With r2SCAN+rVV10, we obtain for Y<sub>6</sub>As<sub>2</sub>Te<sub>3</sub>S (space group No. 12) a formation energy from the elements of -1.83 eV atom⁻¹.

With r2SCAN+rVV10, we obtain for Li<sub>2</sub>HgSiTe<sub>4</sub> (space group No. 121) a formation energy from the elements of -0.51 eV atom⁻¹.

Calculations on HfZrBi<sub>4</sub> (space group No. 97) with r2SCAN+rVV10 yield a formation energy from the elements of -0.30 eV atom⁻¹.

Calculations on Ba<sub>2</sub>Pd<sub>6</sub>SnP (space group No. 166) with r2SCAN meta-GGA yield a formation energy from the elements of -0.74 eV atom⁻¹.

Calculations on Sc<sub>4</sub>S (space group No. 166) with r2SCAN meta-GGA yield a formation energy from the elements of -0.79 eV atom⁻¹.

With r2SCAN+rVV10, we obtain for K8As2Se (space group Immm) a formation energy from the elements of -0.68 eV atom⁻¹.

Calculations on ZrMnFe (space group No. 38) with r2SCAN meta-GGA yield a formation energy from the elements of -0.14 eV atom⁻¹.

Calculations on KScPuBr<sub>6</sub> (space group No. 163) with r2SCAN+rVV10 yield a formation energy from the elements of -1.91 eV atom⁻¹.

With r2SCAN+rVV10, we obtain for C<sub>11</sub>H<sub>16</sub>Cu<sub>3</sub>N<sub>6</sub>OS<sub>3</sub> (space group No. 2) a formation energy from the elements of -0.05 eV atom⁻¹.

With r2SCAN meta-GGA, we obtain for Ca<sub>2</sub>LaGeS<sub>4</sub>Cl<sub>3</sub> (space group No. 36) a formation energy from the elements of -2.06 eV atom⁻¹.

With r2SCAN meta-GGA, we obtain for NiPd<sub>5</sub>As<sub>4</sub> (space group No. 12) a formation energy from the elements of -0.30 eV atom⁻¹.

With r2SCAN meta-GGA, we obtain for YZnSn<sub>2</sub> (space group No. 129) a formation energy from the elements of -0.48 eV atom⁻¹.

Calculations on MnCoGa2 (space group I4/mmm) with r2SCAN meta-GGA yield a formation energy from the elements of -0.18 eV atom⁻¹.

With r2SCAN meta-GGA, we obtain for Sc<sub>6</sub>Mg<sub>5</sub>Al (space group No. 65) a formation energy from the elements of -0.12 eV atom⁻¹.

With r2SCAN meta-GGA, we obtain for KTaSi<sub>3</sub>O<sub>9</sub> (space group No. 188) a formation energy from the elements of -3.02 eV atom⁻¹.

With r2SCAN meta-GGA, we obtain for Sr<sub>2</sub>HgF<sub>6</sub> (space group No. 71) a formation energy from the elements of -3.36 eV atom⁻¹.

Calculations on Ag<sub>3</sub>MgF<sub>7</sub> (space group No. 12) with r2SCAN meta-GGA yield a formation energy from the elements of -1.91 eV atom⁻¹.

With r2SCAN meta-GGA, we obtain for SrSn(AsO<sub>4</sub>)<sub>2</sub> (space group No. 147) a formation energy from the elements of -1.86 eV atom⁻¹.

With r2SCAN+rVV10, we obtain for C<sub>11</sub>H<sub>11</sub>ClN<sub>2</sub>O<sub>2</sub>S (space group No. 2) a formation energy from the elements of -0.15 eV atom⁻¹.

Calculations on Ti<sub>2</sub>Zn<sub>3</sub>In<sub>3</sub> (space group No. 47) with r2SCAN meta-GGA yield a formation energy from the elements of -0.20 eV atom⁻¹.

With r2SCAN meta-GGA, we obtain for Co<sub>2</sub>NiGa<sub>3</sub> (space group No. 164) a formation energy from the elements of -0.25 eV atom⁻¹.

Calculations on FeNi<sub>14</sub>Sb (space group No. 123) with r2SCAN meta-GGA yield a formation energy from the elements of -0.01 eV atom⁻¹.

Calculations on Li<sub>8</sub>YO<sub>6</sub> (space group No. 148) with r2SCAN meta-GGA yield a formation energy from the elements of -2.15 eV atom⁻¹.

With r2SCAN meta-GGA, we obtain for Ba<sub>2</sub>CaAmO<sub>6</sub> (space group No. 14) a formation energy from the elements of -2.89 eV atom⁻¹.